DFT results

Within r²SCAN+rVV10, pseudomorphic Re on Ir(111) is found to have a lattice mismatch strain with respect to the film's own hcp (0001) (positive for a film in tension) of -1.5 %.
Within r²SCAN+rVV10, epitaxial Ag strained to the in-plane lattice of W(100) is found to have an ε∥ vs. own fcc (100) (+ tensile, − compressive) of 9.7 % and an εxx = εyy relative to bcc (100) at equal atomic volume (positive = tension) of -2.3 %.
Within r²SCAN+rVV10, epitaxial V strained to the in-plane lattice of Ta(110) is found to have an ε = (a∥ − a0)/a0, with a0 from the film's own bcc (110) of 10.7 %.
pseudomorphic Ir on Pt(100) was studied in r²SCAN+rVV10, where its ε∥ vs. own fcc (100) (+ tensile, − compressive) equals 2.4 %.
Within r²SCAN+rVV10, epitaxial Ru strained to the in-plane lattice of Ag(110) is found to have a biaxial misfit strain relative to fcc (110) at equal atomic volume (tensile positive) of 8.2 %.
pseudomorphic W on Nb(110) was studied in r²SCAN+rVV10, where its ε = (a∥ − a0)/a0, with a0 from the film's own bcc (110) equals 4.2 %.
Within r²SCAN+rVV10, a coherent epitaxial V layer on an fcc Co(110) substrate is found to have a biaxial misfit strain relative to fcc (110) at equal atomic volume (tensile positive) of -6.5 %.
epitaxial Ru strained to the in-plane lattice of Ir(100) was studied in r²SCAN+rVV10, where its biaxial misfit strain relative to fcc (100) at equal atomic volume (tensile positive) equals 1.7 %.
Within r²SCAN+rVV10, epitaxial Fe strained to the in-plane lattice of W(100) is found to have an ε = (a∥ − a0)/a0, with a0 from the film's own bcc (100) of 10.7 %.
Within r²SCAN+rVV10, epitaxial Ni strained to the in-plane lattice of Co(0001) is found to have an ε∥ vs. own fcc (111) (+ tensile, − compressive) of 0.5 %.
a pseudomorphic Zn film on monolayer WSe2 was studied in r²SCAN+rVV10, where its lattice mismatch strain with respect to the film's own hcp (0001) (positive for a film in tension) equals 27.2 % and its biaxial misfit strain relative to fcc (111) at equal atomic volume (tensile positive) equals 21.3 %.
Within r²SCAN+rVV10, epitaxial Nb strained to the in-plane lattice of Ir(110) is found to have a biaxial misfit strain relative to fcc (110) at equal atomic volume (tensile positive) of -7.6 %.
Within r²SCAN+rVV10, epitaxial Re strained to the in-plane lattice of Rh(110) is found to have a biaxial misfit strain relative to fcc (110) at equal atomic volume (tensile positive) of -2.4 %.
Within r²SCAN+rVV10, pseudomorphic Zn on Mo(100) is found to have an εxx = εyy relative to bcc (100) at equal atomic volume (positive = tension) of 3.0 %.
epitaxial Os strained to the in-plane lattice of Au(110) was studied in r²SCAN+rVV10, where its biaxial misfit strain relative to fcc (110) at equal atomic volume (tensile positive) equals 7.4 %.
Within r²SCAN+rVV10, pseudomorphic Ir on Co(0001) is found to have an ε∥ vs. own fcc (111) (+ tensile, − compressive) of -9.1 %.